formula, symmetry, system, observed, functional, calculated energy gap [eV]
rhombohedral Ba4 Ca1 Se5, "R-3m, No. 166", -, -, HSE, 2.7
SrAlAuS3, Cmcm, -, -, MS1, 1.9
triclinic Au1 Cd1 Na1 S2 Se2 Si1, "P1, No. 1", in the NaAgCdSiS2Se2 lattice, -, GGA-PBEsol, 1.1
trigonal Cd1 S4 Te2 Zn5, "P3m1, No. 156", -, -, r2SCANh, 1.2
monoclinic HfO2, "P21/c, No. 14", P = 4 GPa, "HfO2 (monoclinic, P21/c) at ambient pressure: band gap = 5.8 eV", RS-DDH, 6.2
orthorhombic Cd2 Mg1 Se2 Te1, "Imm2, No. 44", -, -, HSE, 2.0
tetragonal Ag2 Be1 Ge1 S4, "I-42m, No. 121", -, -, r²SCAN, 1.1
rhombohedral Al1 In1 O3, "R-3, No. 148", -, -, HSE, 4.3